Mo2WNb (space group P4/mmm, No. 123), V_W^×, supercell size: 32 atoms by HSE06 -> density of states within about 0.4 eV of the Fermi level 0.534 states/eV per atom
Ni7Sc (space group P-6m2, No. 187), V_Ni^× (site 2 of 3), supercell size: 24 atoms by rMS-RPBEl -> density of states within about 0.4 eV of the Fermi level 1.076 states/eV per atom, spin polarisation near the Fermi level -52.31 %, net spin moment of the cell 8.352 μB, largest spin moment on one atom 0.532 μB
In2AgNi3 (space group P-6m2, No. 187) by LDA -> density of states within about 0.4 eV of the Fermi level 0.745 states/eV per atom
AlMg3Sr4 (space group P4/mmm, No. 123), Mg_Sr^× (8-fold site), supercell size: 32 atoms by PBEsol -> density of states within about 0.4 eV of the Fermi level 0.791 states/eV per atom
MgHf2C (space group R-3m), B substituting for C, 1 in 13 by PBEsol -> density of states within about 0.4 eV of the Fermi level 0.452 states/eV per atom
AlTi2N MAX phase by HSE06 -> density of states within about 0.4 eV of the Fermi level 0.332 states/eV per atom
Ti3LaO7 (space group P2_1/m, No. 11), S_O (site 5 of 7), site fraction 1/28 by WC (remark: doubtful: the average over energy may be far from the value at the Fermi level itself, and can even change the other way) -> density of states within about 0.4 eV of the Fermi level 0.316 states/eV per atom
WOI3 (space group P42/mnm) by r2SCAN -> density of states within about 0.4 eV of the Fermi level 0.579 states/eV per atom
La2Pd4Sn3Ge (space group C222), Mg substituting for Sn (4-fold site), 1 in 9 by HSEsol -> density of states within about 0.4 eV of the Fermi level 0.443 states/eV per atom
Ti2Pt9In (space group P4/mmm), neutral In-on-Pt antisite (site 2 of 4), 24-atom cell by OFR2 -> density of states within about 0.4 eV of the Fermi level 0.570 states/eV per atom
ScZnGe (space group P63/mmc), Sb substituting for Ge, 1 in 12 by LDA -> density of states within about 0.4 eV of the Fermi level 0.290 states/eV per atom
Al6Ni4CoIr (space group I4mm, No. 107) by HISS -> density of states within about 0.4 eV of the Fermi level 0.290 states/eV per atom
TiNb2Mo5 (space group I4/mmm), Cr substituting for Mo (next to 2 Mo, 4 Nb and 2 Ti), 5% Cr by r²SCAN+SOC (remark: doubtful: the k-mesh, or the interpolation on it, may be too coarse) -> density of states within about 0.4 eV of the Fermi level 0.782 states/eV per atom
Pb3Pd2NiLu3 (space group P-6, No. 174) by PBEsol -> density of states within about 0.4 eV of the Fermi level 0.412 states/eV per atom, energy of mixing from LuNiPb and LuPdPb in the P-62m structure 15.09 meV/atom
Ga7AuLa2 (space group P-4m2, No. 115) by PBEsol -> density of states within about 0.4 eV of the Fermi level 0.303 states/eV per atom
Zr6CN3 (space group C2, No. 5) by HSE06 -> density of states within about 0.4 eV of the Fermi level 0.282 states/eV per atom, energy of mixing from Zr3N2 and Zr3C2 in the Immm structure -21.49 meV/atom
Ba2Au2SnAs (space group P-6m2), Ga substituting for As, 1 in 4 by HSE06 -> density of states within about 0.4 eV of the Fermi level 0.453 states/eV per atom
In2Sb2SeTe5 (space group Cm, No. 8) by r²SCAN+D3(BJ) (remark: doubtful: the average over energy may be far from the value at the Fermi level itself, and can even change the other way) -> density of states within about 0.4 eV of the Fermi level 0.146 states/eV per atom
InNi5P (space group P4/mmm, No. 123), S_P, site fraction 1/4 by r2SCAN (remark: doubtful: the average over energy may be far from the value at the Fermi level itself, and can even change the other way) -> density of states within about 0.4 eV of the Fermi level 0.406 states/eV per atom
Nb4Ta2CN5 (space group P-6m2, No. 187), O_N (site 1 of 3), site fraction 1/20 by PBEsol -> density of states within about 0.4 eV of the Fermi level 0.256 states/eV per atom
Pb3Sc5 (space group P6_3/mcm, No. 193), Bi_Pb, site fraction 1/12 by r2SCAN -> density of states within about 0.4 eV of the Fermi level 0.706 states/eV per atom
NbZr3C2N2 (space group R-3m, No. 166), Ta_Nb, site fraction 1/4 by PBEsol -> density of states within about 0.4 eV of the Fermi level 0.305 states/eV per atom
AlGaCa2 (space group Cmcm, No. 63) by r²SCAN+D4 -> density of states within about 0.4 eV of the Fermi level 0.553 states/eV per atom
V5S8 (space group C2/m, No. 12), P_V (site 1 of 3), doped with 20% phosphorus by AM05 -> density of states within about 0.4 eV of the Fermi level 0.732 states/eV per atom, spin polarisation near the Fermi level 14.91 %, net spin moment of the cell 4.228 μB, largest spin moment on one atom 1.134 μB